With DFT (PBEsol), we obtain for Cu_2 on clean Si(100)-p(2×2) with buckled dimers (unreacted adsorbed state) (remark: the same calculation in r2SCAN+rVV10 missed its lab check; may include a change of the surface itself; an atom lies within the surface) an energy of the heaped or upright form less the flat-lying form of -0.07 eV.
With rev-vdW-DF2, we obtain for the Au_2 cluster on the clean wurtzite ZnO(10-10) surface (unreacted adsorbed state) (remark: the same calculation in r2SCAN+rVV10 missed its lab check) an energy of the heaped or upright form less the flat-lying form of 0.73 eV.
Calculations on a 4-atom Rh cluster on bare RuAl(110) (unreacted with the surface) with DFT (PBEsol) (remark: the same calculation in r2SCAN+rVV10 missed its lab check; a larger cell may hold a lower, longer shape) yield an energy of the heaped or upright form less the flat-lying form of 1.44 eV.
Calculations on Bi_6 on clean tetragonal W₂N(001) (β-Mo₂N structure) (unreacted adsorbed state) with RPBE (remark: the same calculation in r2SCAN+rVV10 missed its lab check; a larger cell may hold a lower, longer shape; the surface is metastable, as it has a lower form) yield an energy of the heaped or upright form less the flat-lying form of 1.93 eV.
Calculations on Au2 cluster on Cu(100) (unreacted adsorbed state) with r²SCAN+rVV10 (remark: this method missed its lab check) yield an energy of the heaped or upright form less the flat-lying form of 1.90 eV.
Calculations on Pt4 cluster on Al(111) (unreacted adsorbed state) with r²SCAN+rVV10 (remark: this method missed its lab check; a larger cell may hold a lower, longer shape; rests on an intact structure that is metastable against reacting with the surface) yield an energy of the heaped or upright form less the flat-lying form of 1.89 eV.
Calculations on Pd5 cluster on W(110) (unreacted adsorbed state) with RPBE (remark: the same calculation in r2SCAN+rVV10 missed its lab check) yield an energy of the heaped or upright form less the flat-lying form of 1.85 eV.
Calculations on a 6-atom Ti cluster on bare θ-TaN(0001), ending in Ta (unreacted with the surface) with DFT (PBEsol) (remark: the same calculation in r2SCAN+rVV10 missed its lab check; a larger cell may hold a lower, longer shape) yield an energy of the heaped or upright form less the flat-lying form of 1.33 eV.
With rev-vdW-DF2, we obtain for the clean GaN(10-10) surface with an adsorbed W_3 cluster (unreacted adsorbed state) (remark: the same calculation in r2SCAN+rVV10 missed its lab check) an energy of the heaped or upright form less the flat-lying form of 1.00 eV.
Calculations on Au_4 on single-layer WSe₂ (unreacted adsorbed state) with DFT (PBEsol) (remark: the same calculation in r2SCAN+rVV10 missed its lab check) yield an energy of the heaped or upright form less the flat-lying form of -0.91 eV.
With r²SCAN+rVV10, we obtain for Cu4 adsorbed on the fluorinated α-Al₂O₃(0001) surface with 15.3 bridging F atoms per nm² (unreacted adsorbed state) (remark: this method missed its lab check) an energy of the heaped or upright form less the flat-lying form of -0.12 eV.
Calculations on Ni6 cluster on Ru(0001) (unreacted adsorbed state) with RPBE (remark: the same calculation in r2SCAN+rVV10 missed its lab check) yield an energy of the heaped or upright form less the flat-lying form of 1.20 eV.
Calculations on the clean ZrN(100) surface with an adsorbed Pt_2 cluster (unreacted adsorbed state) with r²SCAN+rVV10 (remark: this method missed its lab check; the program warned about an electronic state) yield an energy of the heaped or upright form less the flat-lying form of 1.19 eV.
With DFT (PBEsol), we obtain for 6-atom Ir nucleus on a substrate-free MoS₂ monolayer with one S vacancy for every 16 top S sites (unreacted adsorbed state) (remark: the same calculation in r2SCAN+rVV10 missed its lab check; the flat form isn't level) an energy of the heaped or upright form less the flat-lying form of -1.47 eV.
With DFT (PBEsol), we obtain for a 6-atom Cu cluster on α-cristobalite SiO2(101) with 4.9 Cl per nm² (unreacted with the surface) (remark: the same calculation in r2SCAN+rVV10 missed its lab check; the flat form isn't level) an energy of the heaped or upright form less the flat-lying form of -0.72 eV.
With r²SCAN+rVV10, we obtain for Zn_2 on clean Ti-terminated TiN(111) (unreacted adsorbed state) (remark: this method missed its lab check; the program warned about an electronic state; the slab's magnetism may be an artefact) an energy of the heaped or upright form less the flat-lying form of 1.41 eV.
With rev-vdW-DF2, we obtain for Cu_2 on H-terminated Ge(100)-(2×1), one H per dimer atom (unreacted adsorbed state) (remark: the same calculation in r2SCAN+rVV10 missed its lab check; rests on an intact structure that is metastable against reacting with the surface) an energy of the heaped or upright form less the flat-lying form of 0.52 eV.
With DFT (PBEsol), we obtain for Co5 cluster on Ti(0001) (unreacted adsorbed state) (remark: the same calculation in r2SCAN+rVV10 missed its lab check; includes a change of the slab's own moment; a larger cell may hold a lower, longer shape; the program warned about an electronic state; the slab's magnetism may be an artefact; its magnetic state differs between methods) an energy of the heaped or upright form less the flat-lying form of 2.46 eV.
With rev-vdW-DF2, we obtain for the m-ZrO₂(-111)-supported Ru_5 cluster (bare support) (unreacted adsorbed state) (remark: the same calculation in r2SCAN+rVV10 missed its lab check) an energy of the heaped or upright form less the flat-lying form of -1.21 eV.
With DFT (PBEsol), we obtain for the clean TaC(100) surface with an adsorbed Cu_3 cluster (unreacted adsorbed state) (remark: the same calculation in r2SCAN+rVV10 missed its lab check) an energy of the heaped or upright form less the flat-lying form of 0.63 eV.
With DFT (PBEsol), we obtain for Ag_3 adsorbed on pristine β-Si₃N₄(0001) (unreacted adsorbed state) (remark: the same calculation in r2SCAN+rVV10 missed its lab check; the surface is metastable, as it has a lower form; the flat form isn't level) an energy of the heaped or upright form less the flat-lying form of 1.24 eV.
With HSE06+D3(BJ)//r²SCAN+rVV10, we obtain for a 6-atom Sb cluster on monolayer WS2 (unreacted with the surface) (remark: the same calculation in r2SCAN+rVV10 missed its lab check; the flat form isn't level) an energy of the heaped or upright form less the flat-lying form of -1.87 eV.
With DFT (PBEsol), we obtain for an adsorbed Cu4 cluster on the basal plane of monolayer 1T-PtSe₂ (unreacted adsorbed state) (remark: the same calculation in r2SCAN+rVV10 missed its lab check) an energy of the heaped or upright form less the flat-lying form of 0.09 eV.
Calculations on Al6 cluster on Ag(111) (unreacted adsorbed state) with r²SCAN+rVV10 (remark: this method missed its lab check) yield an energy of the heaped or upright form less the flat-lying form of 0.62 eV.
Calculations on Ru6 cluster on Ta(110) (unreacted adsorbed state) with DFT (PBEsol) (remark: the same calculation in r2SCAN+rVV10 missed its lab check) yield an energy of the heaped or upright form less the flat-lying form of 2.58 eV.
With DFT (PBEsol), we obtain for a 3-atom Mo cluster on graphene (unreacted with the surface) (remark: the same calculation in r2SCAN+rVV10 missed its lab check) an energy of the heaped or upright form less the flat-lying form of -0.37 eV.
Calculations on a 6-atom Rh cluster on bare α-MoO3(010) (unreacted with the surface) with rev-vdW-DF2 (remark: the same calculation in r2SCAN+rVV10 missed its lab check; an atom lies within the surface) yield an energy of the heaped or upright form less the flat-lying form of 0.29 eV.
Calculations on the clean TiC(100) surface with an adsorbed Au_3 cluster (unreacted adsorbed state) with RPBE (remark: the same calculation in r2SCAN+rVV10 missed its lab check) yield an energy of the heaped or upright form less the flat-lying form of -0.87 eV.
Calculations on the clean MgO(100) surface with an adsorbed In_6 cluster (unreacted adsorbed state) with HSE06+D3(BJ)//r²SCAN+rVV10 (remark: the same calculation in r2SCAN+rVV10 missed its lab check) yield an energy of the heaped or upright form less the flat-lying form of 0.60 eV.
Calculations on a 4-atom Cu cluster on bare Si0.5Ge0.5(100), with buckled dimers (p(2×2)) (unreacted adsorbed state) with DFT (PBEsol) (remark: the same calculation in r2SCAN+rVV10 missed its lab check; an atom lies within the surface) yield an energy of the heaped or upright form less the flat-lying form of 0.06 eV.
With HSE06+D3(BJ)//r²SCAN+rVV10, we obtain for Nb 6-mer on monolayer hexagonal BN (unreacted adsorbed state) (remark: the same calculation in r2SCAN+rVV10 missed its lab check) an energy of the heaped or upright form less the flat-lying form of -1.22 eV.
Calculations on Rh4 cluster on Mo(110) (unreacted adsorbed state) with RPBE (remark: the same calculation in r2SCAN+rVV10 missed its lab check) yield an energy of the heaped or upright form less the flat-lying form of 2.68 eV.